compound  space group  case  functional  remark  transition level above the valence band top at a hydrostatic volume change of +1.5% (0/-1) [eV]  transition level above the valence band top at +2% biaxial strain in the (001) plane in the most favourable orientation (0/-1) [eV]  transition level above the valence band top at +1% strain under uniaxial stress along [110] in the most favourable orientation (0/-1) [eV]
zinc-blende GaAs  F-43m  Mg on Ga's site next to a vacancy of As, in its lowest form at each charge  HSE06  a charge isn't stable at this strain  1.125  0.969  1.040